Simulation summary

elemental chromium (Cr) (Im-3m), substitutional Fe dopant, 1 of 32 replaced | PBE | unit-cell edge length a: 2.845 angstrom | ⟨d⟩ from the doped site to its 8 NNs: 2.477 angstrom
InGa3Al2As6 (Pm) | PET-OMat-S (machine-learned potential) | volume: 24.6 Å3/atom
(001)-oriented MnP-type platinum monosilicide surface, 9.0 Å thin film | RPBE | density of states within about 0.2 eV of the Fermi energy: 0.392 states/eV per atom
(010)-oriented In3P2As surface (Imm2), 6.3 Å thin film | r2SCAN | theoretical minimum vertical band gap: 1.261 eV